neodymium thallium molybdenum oxide (NdTlMo2O8) in P4/nnc, tetragonal, vanadium replacing Mo, substitution level 1/4 by r2SCAN → net spin moment of the cell 5 μB, largest spin moment on one atom 2.519 μB
intermetallic Ta2Mn in I4/mmm, tetragonal, (001) slab, 4.8 Å thick layer by r2SCAN+rVV10 → density of states within about 0.2 eV of the Fermi level 1.021 states/eV per atom, spin polarisation near the Fermi level 18.81 %, largest spin moment on one atom 0.858 μB
intermetallic Ru3RhAl4 in I4/mmm, tetragonal, (100) slab, 8.4 Å thick layer by HSE06 (remark: doubtful: it includes the strain energy of another functional's geometry) → surface energy 2.48 J/m2
CuTe2Se2 in C2/c, monoclinic by r2SCAN → density of states within about 0.2 eV of the Fermi level 0.377 states/eV per atom
Au12CuIn3 in P4/mmm, neutral In-on-Au antisite (site 1 of 5), 32-atom cell, from the pure elements by r2SCAN+SOC (remark: doubtful: it includes the strain energy of another functional's geometry) → formation energy -0.32 eV
intermetallic Ni2CuIn2 in P3m1, trigonal, (11-20) slab, 8.4 Å thick layer by HSE06 → computed band gap 0.00 eV
In8N4P2SbAs in Cm, monoclinic by SOGGA11 → density of states within about 0.4 eV of the Fermi level 0.140 states/eV per atom
intermetallic PtSn2 in P2_1/c, monoclinic, (010) slab, 9.9 Å thick layer by HSE06 (remark: doubtful: it includes the strain energy of another functional's geometry) → surface energy 0.87 J/m2
UV2O6 in P-31m by LDA+U (remark: doubtful) → density of states within about 0.2 eV of the Fermi level 0.542 states/eV per atom, spin polarisation near the Fermi level 99.56 %
zinc-blende BeS in F-43m, cubic, Si replacing Be (SiBe), substitution level 1/27 by PBEsol → computed widest gap near the Fermi level 2.043 eV, computed gap between filled and empty levels 0.064 eV [experimental value: undoped BeS (F-43m): band gap = 5.5 eV]
lanthanum nickel germanide (LaNiGe) in P6_3/mmc, hexagonal, (11-20) slab, 8.2 Å thick layer by LDA → computed band gap 0.00 eV
scandium indium sulfide (ScInS3), neutral vacant S site (VS) (next to 1 In and 2 Sc) in a sheet, simulation box of 20 atoms by HSE06 (remark: doubtful) → electron affinity 4.14 eV
titanium molybdenum vanadium oxide (TiMoVO6) in P4_2nm, tetragonal by LDA (remark: doubtful: it includes the strain energy of another functional's geometry) → formation energy -2.73 eV/atom
intermetallic RuCo2Ag in P3m1, trigonal, (11-20) slab, 6.6 Å thick layer by r2SCAN → density of states within about 0.2 eV of the Fermi level 0.855 states/eV per atom, spin polarisation near the Fermi level -31.64 %, largest spin moment on one atom 2.141 μB
Ba2Pt3PdGa4 in C222 by N12 → density of states within about 0.4 eV of the Fermi level 0.533 states/eV per atom
Y3GeC in Pm-3m by LDA → density of states within about 0.4 eV of the Fermi level 0.432 states/eV per atom
magnesium cadmium zinc telluride (MgCdZn2Te4) in P3m1, trigonal, (11-20) slab, 11.0 Å thick layer by vdW-DF2 → electron affinity 4.08 eV
Pb6S5Se in P-3m1, neutral S vacancy (site 1 of 3), 36-atom cell by HSE06 → computed widest gap near the Fermi level 0.520 eV, computed gap between filled and empty levels 0.520 eV
intermetallic TiCo4Au in F-43m, cubic, Cu replacing Au (CuAu), substitution level 1/4 by r2SCAN (remark: doubtful) → lattice constant a 6.697 Å, mean distance from the doped site to its 16 nearest neighbours 2.786 Å, change in volume per atom -1.381 %
Co2AgAl in P-6m2 by PBEsol → density of states within about 0.2 eV of the Fermi level 1.192 states/eV per atom, mean Fermi velocity 2.188 10⁵ m/s, spin polarisation near the Fermi level -51.35 %, shear modulus (Hill average) 61.40 GPa, Young's modulus (Hill average) 160.7 GPa, elastic constant C11 236.4 GPa
intermetallic HfFe4Al in F-43m, cubic by SCAN+rVV10 → density of states within about 0.4 eV of the Fermi level 0.654 states/eV per atom, spin polarisation near the Fermi level -5.87 %, largest spin moment on one atom 1.960 μB
intermetallic RhCo in P4mm, tetragonal, (110) slab, 7.4 Å thick layer by HSE06 → magnetic moment 1.68 μB/atom
potassium titanium arsenide (K2TiAs2) in Ibam, orthorhombic, In replacing Ti (InTi), substitution level 1/6 by r2SCAN → computed widest gap near the Fermi level 0.691 eV, computed gap between filled and empty levels 0.000 eV
intermetallic FeCo4Pd4Pt in Pmm2, orthorhombic by EAM (force field) → volume 13.1 Å³/atom